Q: What does r²SCAN with HSE06 band edges give for Cu<sub>i</sub> in ordered PbZr<sub>0.5</sub>Ti<sub>0.5</sub>O<sub>3</sub> (space group R3m, rhombohedral) (remark: further charges may be stable)?
A: The number of unpaired electrons (q = +3) is 0.00, the number of unpaired electrons (q = +2) is 1, the number of unpaired electrons (q = +1) is 0.00 and the number of unpaired electrons (q = -1) is 0.00.

Task: estimate the r²SCAN with HSE06 band edges result for N<sub>S</sub> in Ga<sub>3</sub>LaCaS<sub>7</sub> (space group P2<sub>1</sub>, monoclinic) (Wyckoff position 2a (0.3, 0.62, 0.73)) (remark: further charges may be stable).
Answer: number of unpaired electrons (q = 0) 1 and number of unpaired electrons (q = -1) 0.00

Q: What does r²SCAN+rVV10 with HSE06 band edges give for V<sub>Se</sub> in In<sub>2</sub>Te<sub>2</sub>Se (space group Cc, monoclinic)?
A: The number of unpaired electrons (q = 0) is 0.00, the number of unpaired electrons (q = -1) is 1 and the number of unpaired electrons (q = -2) is 0.00.

Task: estimate the r²SCAN with HSE06 band edges result for V<sub>O</sub> in barium metatantalate (space group P-31m, trigonal).
Answer: number of unpaired electrons (q = +2) 0.00, number of unpaired electrons (q = +1) 1, number of unpaired electrons (q = 0) 0.00, number of unpaired electrons (q = -1) 1 and number of unpaired electrons (q = -2) 0.00